Computed values

Formula, Method, Remark, Result
rhombohedral Sr3V2O8(0001) with a cubic LaSn3(111) overlayer, r2SCAN+rVV10 with HSE06 band edges, this method failed a lab check: a barrier's change between two metals on one substrate, electron barrier 0.535 eV; hole barrier 4.70 eV
B2O3(01−11)/In(101) interface, r2SCAN+rVV10 with HSE06 band edges, -, electron barrier 2.60 eV
ZrSiTe/single-layer ZrS2 contact, r2SCAN+rVV10 with HSE06 band edges, "this method failed a lab check: a barrier's change between two contacts, against spectra", electron barrier 0.282 eV; hole barrier 1.70 eV
cubic GaAs(100) with a cubic ScS(100) overlayer, r2SCAN+rVV10 with HSE06 band edges, this method failed a lab check: a barrier's change between two metals on one substrate, electron barrier 0.494 eV; hole barrier 0.812 eV